First-principles data

Formula; System; Method; Remark; Energy referenced to the polar Pca21 film [meV per formula unit]
Sn-doped polar orthorhombic HfO2 (Pca2₁) with Sn on 6.25% of cation sites; εxx = εyy = -2% referred to the polar phase's (001) plane, this phase's own lowest-energy orientation, one SQS realization, Hf30Sn2O64; HSE06 on r²SCAN+rVV10 geometries; not checked against measurements; -33.6
vacancy-compensated La-doped HfO2 in the antipolar Pbca structure, 12.5% La on cation sites, 3.12% V_O on O sites; εxx = εyy = +2% referred to the polar phase's (001) plane, this phase's own lowest-energy orientation, one SQS realization, Hf28La4O62; LDA; "not checked against measurements; the polar phase is strongly distorted"; -15.9